Computed values

When AuLaSnZn₂ (I4mm) is calculated with DFT (r2SCAN), the density of states within about 0.2 eV of the Fermi level is 0.391 states/eV per atom, the Drude plasma energy (mean over directions) is 4.900 eV, the Drude plasma energy (in the basal plane) is 4.930 eV, the Drude plasma energy (along c) is 4.840 eV, the resistivity times mean free path, ρλ (mean over directions) is 15.39 10⁻¹⁶ Ω m² and the resistivity times mean free path, ρλ (in the basal plane) is 14.49 10⁻¹⁶ Ω m². When V8N (Fm-3m) is calculated with hybrid DFT (HSE06), the density of states within about 0.2 eV of the Fermi level is 0.978 states/eV per atom. We ran DFT (r2SCAN) on AlRu₂Si (Fm3̄m) (uniaxial strain ε = +1% along [110]) and found that its density of states within about 0.2 eV of the Fermi level is 0.392 states/eV per atom, its mean Fermi velocity is 6.618 10⁵ m/s, its energy relative to the unstrained cell is 1.324 meV/atom and its uniaxial stress, positive in tension is 3.321 GPa. When Rh2LiSi2 (P4/mbm) is calculated with HISS, the density of states within about 0.2 eV of the Fermi level is 0.159 states/eV per atom. When B₄TaV (P6/mmm) is calculated with rVV10, the density of states within about 0.2 eV of the Fermi level is 0.423 states/eV per atom. When AgCu2I4 (P-42m) (-2.4% biaxial strain in the (001) plane) is calculated with hybrid DFT (HSE06) (remark: doubtful: the k-mesh, or the interpolation on it, may be too coarse), the density of states within about 0.2 eV of the Fermi level is 0.663 states/eV per atom. We ran DFT (r2SCAN) on CSi2Ge3 (Imm2) and found that its density of states within about 0.2 eV of the Fermi level is 0.025 states/eV per atom. When AlCdIrRh (F4̄3m) is calculated with hybrid DFT (HSE06), the density of states within about 0.2 eV of the Fermi level is 0.231 states/eV per atom, the mean Fermi velocity is 10.11 10⁵ m/s, the shear modulus (Hill average) is 81.65 GPa, the Young's modulus (Hill average) is 215.7 GPa, the elastic constant C11 is 295.3 GPa and the elastic constant C12 is 153.7 GPa. When AgAl₃Ti (P3m1) is calculated with hybrid DFT (HSE06), the density of states within about 0.2 eV of the Fermi level is 0.488 states/eV per atom. We ran DFT (r2SCAN) on Hg₂Zn (P3̄m1) (remark: doubtful: it relaxed to a cell whose proportions differ from the given one's by over 8%) and found that its density of states within about 0.2 eV of the Fermi level is 0.290 states/eV per atom, its mean Fermi velocity is 12.64 10⁵ m/s, its shear modulus (Hill average) is 4.92 GPa, its Young's modulus (Hill average) is 14.14 GPa and its Poisson's ratio (Hill average) is 0.438. We ran DFT (PBEsol) on Cu₂STe₂ (C2/m) and found that its density of states within about 0.2 eV of the Fermi level is 0.467 states/eV per atom, its shear modulus (Hill average) is 13.03 GPa, its Young's modulus (Hill average) is 36.82 GPa, its Poisson's ratio (Hill average) is 0.413, its longitudinal speed of sound in a polycrystal is 3.734 km/s and its transverse speed of sound in a polycrystal is 1.440 km/s. We ran hybrid DFT (HSE06) on L12 AuPd₃ and found that its density of states within about 0.2 eV of the Fermi level is 0.761 states/eV per atom and its mean Fermi velocity is 3.991 10⁵ m/s. We ran DFT (r2SCAN) on AgPtW (P4/nmm) ((001) biaxial strain, ε = +1.2%) and found that its density of states within about 0.2 eV of the Fermi level is 0.399 states/eV per atom, its energy relative to the unstrained cell is 5.387 meV/atom and its mean in-plane stress, positive in tension is 4.316 GPa. We ran AM05 on CN₄Nb₃Ta₂ (P3m1) and found that its density of states within about 0.2 eV of the Fermi level is 0.309 states/eV per atom. We ran rVV10 on AlCuNiZr (P6₃mc) and found that its density of states within about 0.2 eV of the Fermi level is 0.648 states/eV per atom. When anti-ThCr2Si2-type BiGd₂O₂ ((001) biaxial strain, ε = +1%) is calculated with hybrid DFT (HSE06), the density of states within about 0.2 eV of the Fermi level is 0.109 states/eV per atom, the spin polarisation near the Fermi level is -1.70 %, the largest spin moment on one atom is 6.935 μB, the energy relative to the unstrained cell is 2.304 meV/atom and the mean in-plane stress, positive in tension is 1.728 GPa. We ran DFT (LDA) on PbSi₂Sn₃ (Imm2) and found that its density of states within about 0.2 eV of the Fermi level is 0.032 states/eV per atom, its shear modulus (Hill average) is 33.09 GPa, its Young's modulus (Hill average) is 82.56 GPa, its Poisson's ratio (Hill average) is 0.248, its longitudinal speed of sound in a polycrystal is 4.062 km/s and its transverse speed of sound in a polycrystal is 2.353 km/s. We ran hybrid DFT (HSE06) on NiPSn (F4̄3m) and found that its density of states within about 0.2 eV of the Fermi level is 0.451 states/eV per atom and its mean Fermi velocity is 7.092 10⁵ m/s. We ran DFT (r2SCAN) on Al₂Nb (P6/mmm) and found that its density of states within about 0.2 eV of the Fermi level is 0.603 states/eV per atom and its mean Fermi velocity is 4.150 10⁵ m/s. When Ir₄NiSi₂ (R3̄m) ((0001)-plane biaxial strain: +4.5%, cell clamped out of plane) is calculated with vdW-DF2, the density of states within about 0.2 eV of the Fermi level is 0.668 states/eV per atom. When AgAuSn (R3̄m) is calculated with r2SCAN+rVV10, the density of states within about 0.2 eV of the Fermi level is 0.295 states/eV per atom. When AsNiSb (Pmn2₁) is calculated with DFT (LDA), the density of states within about 0.2 eV of the Fermi level is 0.423 states/eV per atom. We ran hybrid DFT (HSE06) on C₄Ti₃W (I4/mmm) and found that its density of states within about 0.2 eV of the Fermi level is 0.219 states/eV per atom. When Pt₂Ti (Immm) is calculated with DFT (PBEsol), the density of states within about 0.2 eV of the Fermi level is 0.642 states/eV per atom, the mean Fermi velocity is 4.345 10⁵ m/s, the shear modulus (Hill average) is 93.63 GPa, the Young's modulus (Hill average) is 249.0 GPa, the Poisson's ratio (Hill average) is 0.330 and the longitudinal speed of sound in a polycrystal is 4.769 km/s.